Compound  Case  Functional  Remark  Result
diamond(100)/NbB<sub>2</sub> interface  -  r²SCAN with HSE06 band edges  this method failed its lab check  electron barrier 4.26 eV; hole barrier 1.04 eV
ScPd on Ge(110)  -  r²SCAN with HSE06 band edges  this method failed its lab check  electron barrier 0.42 eV; hole barrier 0.23 eV
Ga(010) on Al2O3(01−12) (corundum structure)  -  r²SCAN+rVV10 with HSE06 band edges  -  electron barrier 3.78 eV
polar orthorhombic hafnia-type ZrO<sub>2</sub>(210) covered by Mo(110)  -  r²SCAN+rVV10 with HSE06 band edges  -  electron barrier 1.80 eV
PtSi(001) contact to Si(001) with sulfur substituted for silicon at the interface  0.84×10¹⁴ per cm²  r2SCAN  another sort of site lies lower; the Fermi level reaches a band edge; an idealized interface; this method failed its lab check  electron barrier 0.44 eV; hole barrier 0.34 eV
orthorhombic CaSnO<sub>3</sub>(100) with a cubic Laves phase YRh<sub>2</sub>(100) overlayer  -  r²SCAN+rVV10 with HSE06 band edges  this method failed a lab check: a barrier's change between two metals on one substrate  electron barrier 0.76 eV; hole barrier 3.45 eV
ML phosphorene in contact with W(100)  -  r²SCAN+rVV10 with HSE06 band edges  the sheet didn't stay whole; this method failed a lab check: a barrier's change between two contacts, against spectra  electron barrier 0.736 eV; hole barrier 0.781 eV
VRh on AlN(000-1)  -  r²SCAN with HSE06 band edges  this method failed its lab check  electron barrier 2.11 eV; hole barrier 3.50 eV
YIn on AlGaN2(000-1)  -  r²SCAN with HSE06 band edges  this method failed its lab check  electron barrier 1.47 eV; hole barrier 2.72 eV
Pnma Cr3C2(001) on P21/c La2Si2O7(001)  -  r²SCAN+rVV10 with HSE06 band edges  this method failed a lab check: a barrier's change between two metals on one substrate  electron barrier 2.85 eV; hole barrier 4.10 eV
trigonal Si<sub>3</sub>N<sub>4</sub>(10-10) with a H-phase Ti<sub>2</sub>AlN(0001) overlayer  -  r²SCAN+rVV10 with HSE06 band edges  this method failed a lab check: a barrier's change between two metals on one substrate  electron barrier 3.43 eV; hole barrier 2.72 eV
6H-SiC(0001)/ScAg<sub>4</sub> interface  -  r²SCAN with HSE06 band edges  this method failed its lab check  electron barrier 0.96 eV; hole barrier 1.95 eV
H-terminated diamond(100)/TaV<sub>2</sub> interface  -  r²SCAN with HSE06 band edges  this method failed its lab check  electron barrier 3.97 eV; hole barrier 1.33 eV
cubic ZrOS(110) with a hexagonal ZrB<sub>2</sub>(10-11) overlayer  -  r²SCAN+rVV10 with HSE06 band edges  this method failed a lab check: a barrier's change between two metals on one substrate  electron barrier 1.04 eV; hole barrier 2.44 eV
TiB2 on α-Ga2O3(0001)  -  r²SCAN with HSE06 band edges  this method failed its lab check  electron barrier -0.42 eV; hole barrier 5.04 eV
In<sub>2</sub>AsP(001)/Yb interface  -  r²SCAN with HSE06 band edges  this method failed a lab check: a barrier's change between two contacts on one III–V crystal; this method failed a lab check: a barrier's change between two nitrides or other such compounds on Si or Ge  electron barrier -0.45 eV; hole barrier 1.20 eV
BAs(001)/TiSi<sub>2</sub> interface  -  r²SCAN with HSE06 band edges  this method failed a lab check: a barrier's change between two contacts on one III–V crystal; this method failed a lab check: a barrier's change between two nitrides or other such compounds on Si or Ge  electron barrier 1.27 eV; hole barrier 0.49 eV
diamond(110)/VRh<sub>3</sub> interface  -  r²SCAN with HSE06 band edges  this method failed its lab check  electron barrier 4.37 eV; hole barrier 0.92 eV
Pm-3m VTc(100) on P4/nmm CaHCl(001)  -  r²SCAN+rVV10 with HSE06 band edges  this method failed a lab check: a barrier's change between two metals on one substrate  electron barrier 1.16 eV; hole barrier 3.76 eV
Fd-3m ZrW2(110) on Fd-3m Ca2Ta2O7(110)  -  r²SCAN+rVV10 with HSE06 band edges  this method failed a lab check: a barrier's change between two metals on one substrate  electron barrier 1.43 eV; hole barrier 2.28 eV
GaAs(110)/MoNi<sub>4</sub> interface  -  r²SCAN with HSE06 band edges  this method failed its lab check  electron barrier 0.61 eV; hole barrier 0.62 eV
Si(100)/Ni<sub>4</sub>B<sub>3</sub> interface  -  r²SCAN with HSE06 band edges  this method failed its lab check  electron barrier 0.58 eV; hole barrier 0.54 eV
c-BN(110)/PdGa<sub>5</sub> interface  -  r²SCAN with HSE06 band edges  this method failed its lab check  electron barrier 2.23 eV; hole barrier 3.55 eV
HfGe on N-terminated diamond(001)  -  r²SCAN with HSE06 band edges  this method failed its lab check  electron barrier 4.27 eV; hole barrier 1.03 eV
trigonal TiS<sub>2</sub>(0001) with a hexagonal Ti<sub>3</sub>Se<sub>4</sub>(11-20) overlayer  -  r²SCAN+rVV10 with HSE06 band edges  this method failed a lab check: a barrier's change between two metals on one substrate  electron barrier 0.25 eV; hole barrier 0.37 eV
GaN(0001)/Er<sub>5</sub>Si<sub>3</sub> interface  -  r²SCAN with HSE06 band edges  this method failed its lab check; 4f levels left out  electron barrier 1.25 eV; hole barrier 1.90 eV
Si(110)/LaGa<sub>2</sub> interface  -  r²SCAN with HSE06 band edges  this method failed its lab check  electron barrier 0.44 eV; hole barrier 0.68 eV
O-terminated diamond(100)/FeB<sub>4</sub> interface  -  r²SCAN with HSE06 band edges  this method failed its lab check  electron barrier 2.87 eV; hole barrier 2.43 eV
KBr(001) covered by NiAl(110)  -  r²SCAN+rVV10 with HSE06 band edges  -  electron barrier 3.33 eV
6H-SiC(0001)/CaSi interface  -  r²SCAN with HSE06 band edges  this method failed its lab check  electron barrier 0.64 eV; hole barrier 2.27 eV
Imm2 Cu2SnTe3(010) on Pnma GeS(100)  -  r²SCAN+rVV10 with HSE06 band edges  this method failed a lab check: a barrier's change between two metals on one substrate  electron barrier 0.94 eV; hole barrier 0.75 eV
cubic RbI(100) with a tetragonal Fe<sub>2</sub>B(001) overlayer  -  r²SCAN+rVV10 with HSE06 band edges  this method failed a lab check: a barrier's change between two metals on one substrate  electron barrier 3.53 eV; hole barrier 1.08 eV